DFT-PBEsol predicts that oxygen diffusing along a symmetric Σ3 (111)[11̄0] tilt grain boundary in BCC tantalum (remark: the same calculation in r2SCAN missed its lab check) has a segregation energy from its most stable site in bulk Ta (negative if bound) of -0.62 eV.